DFT results

Li2MgH4 (space group No. 227), temperature: 600, bands: hse06, carriers: holes, doping: 21
functional: AMSET (r2SCAN's bands fitted to HSE06's, with spin-orbit coupling)
share of polar phonons in the pure crystal's scattering of holes at 600 K: 56 %
rate at which polar phonons scatter holes in the pure crystal at 600 K: 103.4 per ps
Seebeck coefficient with 10²¹ holes per cm³ at 600 K by AMSET: 203 μV/K